Simulation summary

1. MgZn<sub>2</sub>Se<sub>3</sub> [Imm2]: ensemble Monte Carlo (on r²SCAN's valleys corrected by HSE06) (v<sub>peak</sub> − v<sub>d</sub>(2E_peak))/v<sub>peak</sub> for electrons 31 %, electron peak velocity v<sub>peak</sub> 1.87 10⁷ cm/s, electric field to reach 90% of the maximum electron drift velocity 34 kV/cm, electron drift mobility in the field direction from Monte Carlo simulation 640 cm² V⁻¹ s⁻¹, field E<sub>peak</sub> of maximum electron drift velocity 43 kV/cm, mean electron energy ⟨E⟩ (F = 100 kV/cm) 0.992 eV
2. Ag<sub>2</sub>Al<sub>2</sub>Te<sub>3</sub>Se [C2]: ensemble Monte Carlo (on r²SCAN's valleys corrected by HSE06) (v<sub>peak</sub> − v<sub>d</sub>(2E_peak))/v<sub>peak</sub> for electrons 28 %, electron peak velocity v<sub>peak</sub> 1.65 10⁷ cm/s, electric field to reach 90% of the maximum electron drift velocity 17 kV/cm, electron drift mobility in the field direction from Monte Carlo simulation 1200 cm² V⁻¹ s⁻¹, field E<sub>peak</sub> of maximum electron drift velocity 23 kV/cm, mean electron energy ⟨E⟩ (F = 100 kV/cm) 0.645 eV
3. MgCdSi<sub>2</sub>P<sub>4</sub> [I-4]: ensemble Monte Carlo (on r²SCAN's valleys corrected by HSE06) (v<sub>peak</sub> − v<sub>d</sub>(2E_peak))/v<sub>peak</sub> for electrons 15 %, electron peak velocity v<sub>peak</sub> 1.29 10⁷ cm/s, electric field to reach 90% of the maximum electron drift velocity 42 kV/cm, electron drift mobility in the field direction from Monte Carlo simulation 540 cm² V⁻¹ s⁻¹, mean electron energy ⟨E⟩ (F = 100 kV/cm) 0.310 eV, average electron transit velocity for the first 50 nm traveled in a 100 kV/cm field 1.66 10⁷ cm/s
4. Cu<sub>2</sub>BeGeS<sub>4</sub> [I-42m]: ensemble Monte Carlo (on r²SCAN's valleys corrected by HSE06) (v<sub>peak</sub> − v<sub>d</sub>(2E_peak))/v<sub>peak</sub> for electrons 5 %, electron peak velocity v<sub>peak</sub> 0.939 10⁷ cm/s, electric field to reach 90% of the maximum electron drift velocity 93 kV/cm, electron drift mobility in the field direction from Monte Carlo simulation 240 cm² V⁻¹ s⁻¹, mean electron energy ⟨E⟩ (F = 100 kV/cm) 0.083 eV, average electron transit velocity for the first 50 nm traveled in a 100 kV/cm field 0.86 10⁷ cm/s